Calculated properties

Within HSE06@PBE, Mg2Zn2STe3 (space group Pmm2, No. 25) (on the lattice of Mg2Cd2STe3) is found to have a calculated minimum direct band gap of 1.799 eV. Within PET-OMat-S (machine-learned potential), Sn3Ge5 (space group Cm) (+6.75% shear strain between [010] and [100]) is found to have a strain-induced change in total energy of 9.432 meV/atom and a shear stress of 1.578 GPa.